r2SCAN meta-GGA predicts that As substituting for Te (site 1 of 2) in Zr2SSeTe2 [P3m1] (1 in 8) (remark: doubtful: it includes the strain energy of another functional's geometry) has a substitution energy E_sub of 0.90 eV.
r2SCAN meta-GGA gives a sheet of 3R-MoS2 [R3m] (2 layers) (remark: doubtful) an electron affinity of 4.27 eV. In the lab, MoS2 (P63/mmc) shows an electron affinity of 4 eV.